Calculated properties

According to r2SCAN with HSE06 band edges, the point defect P_Hf in monoclinic HfO₂ (P2₁/c, #14) (remark: the host's gap may be too narrow; this method missed its lab check) has a transition level above valence band (+1/-1) of 3.04 eV and a transition level below conduction band (+1/-1) of 2.64 eV.